Computed values

| Crystal | Space group | Method | Result |
|---|---|---|---|
| Cd15 Hg16 O16 Pt1 Se16 | P1, No. 1 | r2SCAN | elastic shear modulus 13 GPa; elastic modulus (E) 36 GPa |
| Mg1 O4 Te1 | P2/c, No. 13 | r2SCAN | density 5.43 g/cm^3; signed distance to the hull of all other phases (positive above) -54 meV/atom; cohesive energy per atom 4.33 eV per atom |